First-principles data

Ba4Mg2In2Si3Ge in Fmm2, neutral Ge-on-Mg antisite (next to 1 Ge and 2 Si), 24-atom cell, from the pure elements by DFT (PBEsol) -> E_form -0.43 eV
Al2AsP in P-4m2, neutral As-on-P antisite, 32-atom cell, from the pure elements by MACE-MPA-0 (machine-learned potential) -> E_form 0.29 eV
graphite (C) in P63/mmc, neutral interstitial F, 36-atom cell, μi = μi(pure element) by DFT-LDA (remark: doubtful: it includes the strain energy of another functional's geometry) -> E_form 0.10 eV
Pt2GeSi in Pmma, neutral Ge-on-Pt antisite (next to 2 Ge and 4 Si), 32-atom cell, from the pure elements by DFT (PBEsol) -> E_form 3.60 eV